PBEsol + Landauer transport gives O interstitial at the 53° asymmetric GB (12 -10 -2 3)/(-4 -6 10 13) in hcp Ru (site ranked 3 of 161 from the most stable by a learned potential, 0.77 solute atoms per nm²) (remark: the same calculation in r2SCAN missed its lab check on pure metals' clean boundaries) an increase in resistance-area product over the clean boundary of 0.006 fΩ m², a RA of 0.794 fΩ m², a R̄ (incident from the (12 -10 -2 3) grain) of 52.0 %, a R̄ (incident from the (-4 -6 10 13) grain) of 59.2 % and a ballistic Landauer conductance per unit area of 0.7007 ×10¹⁵ S/m².
LAK + Landauer transport gives Sn at the Σ3 (111)[1-10] STGB of Mo (bcc) (substituting for Mo, 2.91 solute atoms per nm²) (remark: the same calculation in r2SCAN missed its lab check on pure metals' clean boundaries; may not be converged) an increase in resistance-area product over the clean boundary of 0.203 fΩ m², a RA of 1.01 fΩ m², an average probability of electron reflection of 54.0 % and a ballistic Landauer conductance per unit area of 0.5348 ×10¹⁵ S/m².
r²SCAN + Landauer transport gives O at the asymmetric 35.4° grain boundary (1 -4 1)/(-11 -4 5) (Σ27) in fcc Cu (lowest arrangement found, 2.46 solute atoms per nm²) (remark: this method missed its lab check on pure metals' clean boundaries; the solute changed the boundary's structure) an increase in resistance-area product over the clean boundary of 0.326 fΩ m², a RA of 0.493 fΩ m², an average probability of electron reflection of 35.8 % and a ballistic Landauer conductance per unit area of 0.7258 ×10¹⁵ S/m².
LAK + Landauer transport predicts that boron at a Σ3 (112)[1-10] symmetrical tilt grain boundary in face-centered cubic rhodium (interstitial, 5.65 solute atoms per nm²) (remark: the same calculation in r2SCAN missed its lab check on pure metals' clean boundaries; the functionals differ widely on the added resistance; may not be converged) has an increase in resistance-area product over the clean boundary of 0.026 fΩ m², a RA of 0.374 fΩ m², an average probability of electron reflection of 46.6 % and a ballistic Landauer conductance per unit area of 1.247 ×10¹⁵ S/m².
r²SCAN + Landauer transport predicts that P substituting for Al at the Σ3 (111)[1-10] symmetric tilt grain boundary in CsCl-type RuAl (1.62 solute atoms per nm²) (remark: this method missed its lab check on pure metals' clean boundaries; may not be converged) has an increase in resistance-area product over the clean boundary of -0.15 fΩ m², a RA of 1.35 fΩ m², an average probability of electron reflection of 65.2 % and a ballistic Landauer conductance per unit area of 0.4827 ×10¹⁵ S/m².
PBEsol + SOC + Landauer transport predicts that the fcc Ir Σ11 (113)[1-10] symmetric tilt GB with Al at the boundary (substituting for Ir, 8.16 solute atoms per nm²) (remark: the same calculation in r2SCAN missed its lab check on pure metals' clean boundaries; may not be converged) has an increase in resistance-area product over the clean boundary of 0.517 fΩ m², a RA of 0.846 fΩ m², an average probability of electron reflection of 62.1 % and a ballistic Landauer conductance per unit area of 0.7345 ×10¹⁵ S/m².
LDA + Landauer transport predicts that Co substituting for Si at the (011) twin boundary in C54 TiSi2 (0.88 solute atoms per nm², with a the shortest axis and c the longest) (remark: the same calculation in r2SCAN missed its lab check on pure metals' clean boundaries; what a magnetic solute adds depends strongly on the functional; the functionals differ on the solute's moment; may not be converged; its magnetic state is unsure) has an increase in resistance-area product over the clean boundary of 0.353 fΩ m², a RA of 1.15 fΩ m², an average probability of electron reflection of 41.2 % and a ballistic Landauer conductance per unit area of 0.3589 ×10¹⁵ S/m².
PBEsol + Landauer transport gives Ni substituting for Al at the asymmetric 35.4° grain boundary (1 -4 1)/(-11 -4 5) (Σ27) in CsCl-type NiAl (lowest arrangement found, 1.92 antisite atoms per nm²) (remark: the same calculation in r2SCAN missed its lab check on pure metals' clean boundaries; includes any change in the boundary's own structure) an increase in resistance-area product over the clean boundary of 0.092 fΩ m².